Ba₅As₃H (P6₃/mcm); r2SCAN+rVV10 shifted to the HSE06 gap; zero-frequency electronic refractive index: 2.95; electronic dielectric constant: 8.70; refractive index at 589 nm: 3.70; optical anisotropy Δn in the long-wavelength limit: 0.054; Δn(589 nm): 0.393; direct-transition absorption onset at α = 1 × 10⁴ cm⁻¹: 1.42 eV